First-principles data

Formula, Symmetry, Theory, K0 [GPa]
Ti3WAl4, C2, DFT (PBEsol), 138
A15 Mo3Ir, -, DFT (PBEsol), 307
Hg1 Ta8, I4/mmm, DFT (PBEsol), 201
Ba1 Cd1 Sr2, P4mm, DFT (PBEsol), 16
Hg1 Mg2 O3, R-3m, DFT (PBEsol), 122
SrTiN2, R-3m, DFT (PBEsol), 173
BaSrCd2Zn2, P-3m1, DFT (PBEsol), 33
Co1 Pd1 V6, Pm-3, DFT (PBEsol), 222
Cd1 Ni2 Sr1, R-3m, MACE-MPA-0 (machine-learned potential), 54
Al1 C2 Ti1, P4/mmm, DFT-LDA, 240
Al4 Rh3 W1, Pmmm, DFT (PBEsol), 207
As1 Au1 Li2, P6_3/mmc, HSE06 hybrid DFT, 56
Al1 In1 Mg1 Te4, I-4, DFT (PBEsol), 27
KNa2As, Fm-3m, HSE12, 23
ordered Cs0.5Rb0.5AuTeSe2, C2, PET-OMat-S (machine-learned potential), 10
Cu2 Ga1 Pt1, P4/mmm, MACE-MPA-0 (machine-learned potential), 162